Calculated properties

| crystal | symmetry | case | functional | remark | result |
|---|---|---|---|---|---|
| RuO2 | P42/mnm | cleavage on the (101) plane, rutile-type structure, cut between atomic planes 0.99 Å apart, with O outermost on both sides | r2SCAN meta-GGA | alternating moments, which are left out, would lower it | unrelaxed E_sep (opening δ = 1.05 Å) 2.939 J/m2; unrelaxed E_sep (opening δ = 1.4 Å) 3.366 J/m2; unrelaxed E_sep (opening δ = 1.9 Å) 3.656 J/m2; unrelaxed E_sep (opening δ = 2.6 Å) 3.806 J/m2; unrelaxed E_sep (opening δ = 3.6 Å) 3.861 J/m2; rigid separation energy in the large-separation limit 3.868 J/m2 |
| (110) MgF2 | - | reaction Mg* + en(g) → Mg(en)* (en = ethylenediamine) at a top Mg atom (originally bonded to 5 F), periodic surface cell, 1.58 nm² in area | ωB97M-V//r2SCAN+rVV10 | not checked against measurements | reaction energy of ligand uptake -2.62 eV |
| 4H-SiC | P63mc | vanadium (V, which isn't a vacancy) on Si's site next to interstitial F, 4H polytype, charge -1, spin 1/2, on the hexagonal site of Si, about Cs symmetry | PBEsol on HSE06 geometries | a mean over unlike nuclei or directions | total spin population on the C atoms -0.02 electrons; total spin population on the F atoms 0.01 electrons; total spin population on the Si atoms 0.10 electrons; total spin population on the V atoms 0.90 electrons |
| α-cristobalite SiO2(101) with 4.9 single silanols per nm² | - | band of the antisymmetric C-H stretch of CH3 bonded to N (the lower in wavenumber of 2 such; 7 modes per cell) at the reacting site after the step O-H* + Mo(NMe2)4 → O-Mo(NMe2)3* + HNMe2, 1.6 nm² cell | r2SCAN+rVV10 | not checked against measurements; the product may have lower forms | infrared band strength per cell for out-of-plane polarisation 160 km/mol |